the gas-phase reaction MoOF4 + Si(NH2)3 → MoF4 + Si(O)(NH2)3, second reactant: a molecular model of a K centre, which is a threefold Si with an unpaired electron; surface modeled: silicon nitride | CCSD(T)//ωB97X-D3(BJ) (remark: not checked against measurements; the pair has a much lower bound form, so the molecule may stay on the site instead) | 298 K reaction enthalpy 82.6 kJ/mol
SiMeCl3 adsorbed on hydroxylated anatase TiO2(001), with 4.7 terminal OH per nm², molecular adsorption, coverage 0.78 nm⁻² | r²SCAN+rVV10 (remark: the real surface's reconstruction is left out) | net charge of the adsorbed species by Bader partitioning 0.17 e | change in vacuum level on adsorption -0.07 eV
gaseous Ga(NH2), name: amidogallium | r²SCAN-D4//ωB97X-D3(BJ) (remark: not checked against measurements) | adiabatic ionisation energy 8.52 eV
interstitial O in amorphous In-Zn oxide (In:Zn = 1:5), at a site where it rests at charge 0 as a peroxide ion, with O bonded to Zn at 1.99 Å, In at 2.21 Å, and O bonded to Zn at 2.03 Å, In at 2.20 Å, In at 2.47 Å, Fermi level at the conduction band minimum, against ½O2 | DFT-HSE06 (remark: a learned potential made the glass; not checked against measurements, and a related check on crystals missed; a single hole may be bound too weakly; one site in one model; includes a lasting rearrangement of the glass) | formation energy at charge -1 0.43 eV
InGaZnO4 in a low-density amorphous state at 5.53 g/cm³, O atom (neighbours Ga at 1.82 Å (which has 4 O), Ga at 1.89 Å (3 O), In at 2.06 Å (5 O); 3.01 Å from the defect) at an O vacancy (charge 0; the missing O was bonded to 2 In, 1 Ga and 1 Zn; nearest metals Ga at 1.4 Å, Zn at 1.6 Å, In at 2.5 Å, In at 2.9 Å and Ga at 3.1 Å) | HSE06 on r²SCAN geometries (remark: such values missed their lab check; a learned potential made the glass) | oxygen-17 quadrupolar coupling C_Q 5.51 MHz | quadrupole asymmetry parameter η 0.34
gas-phase dissociative electron attachment e⁻ + AlCl(NMe2)2 → AlCl(NMe2)⁻ + NMe2 | B2GP-PLYP-D3(BJ)//ωB97X-D3(BJ) (remark: not checked against measurements) | thermochemical threshold at 0 K 2.24 eV
c-Si, tin–silicon defect pair (Sn_Si–Si_i), charge +1, spin 1/2, about Cs symmetry, nucleus: Si with 4 Si at 2.35 to 2.36 Å, 4.5 Å from the atom with the most spin, mean of 2 alike | r²SCAN on HSE06 geometries (remark: this charge is never the stable one; the isotropic part lacks core polarization) | isotropic hyperfine constant a(²⁹Si) -67.0 MHz | ²⁹Si anisotropic HFCC A_aniso (A∥ = A_iso + 2A_aniso) -2.23 MHz
W(110) (clean surface), surface W atom (bonded to 10 W, and to Si of the adsorbate; level with the adsorbate-free surface's top heavy atom) beside reacted SiF4 (split into F3Si (on W) and F (on W)), surface coverage 0.88 nm⁻² | r²SCAN+rVV10 (remark: other products may be lower) | shortest W–W bond length 2.65 Å | longest W-W bond distance 3.24 Å | distance from surface W to the bonded Si atom of the adsorbate 2.48 Å